First-principles data

Task: estimate the r2SCAN result for Pd migration by the vacancy mechanism in NbB2 (P6/mmm) (on Nb's site, paired with a vacancy of Nb) (remark: this method missed its lab check; the ideal crystal is unstable in this method; an upper bound).
Answer: extrinsic diffusion activation energy (fixed vacancy concentration) 4.80 eV

Q: What does LAK on r2SCAN geometries give for an O atom (bonded to 2 Ga and 1 Zn; 3.49 Å from the defect) at interstitial H (charge -1; as a hydroxyl; nearest metals Zn at 2.2 Å, Zn at 2.3 Å, Ga at 2.4 Å, Ga at 2.5 Å and Zn at 2.6 Å) in amorphous Ga-Zn-O with Ga:Zn = 1:1 (remark: such values missed their lab check; a learned potential made the glass; metals trap two of the electrons; includes a lasting rearrangement of the glass; the sign means little, as η is near 1)?
A: The C_Q (e²qQ/h) of ¹⁷O is 4.56 MHz.

Task: estimate the r2SCAN result for vacancy-mediated migration of K in N1 Zr1 (#225) (substitutional on the Zr site, paired with V_Zr) (remark: not checked against measurements).
Answer: solute–vacancy binding energy (positive = attractive) 0.01 eV

Task: estimate the rev-vdW-DF2//r2SCAN+rVV10 result for O3 on the hydrogen-terminated diamond (111) surface (one H per top-layer C atom) (coverage 1.14 × 10¹⁴ cm⁻², molecular state) (remark: not checked against measurements; the gap nearly closes, so it's sensitive to the cell and method).
Answer: electronic adsorption energy ΔE_ads, exothermic negative -0.57 eV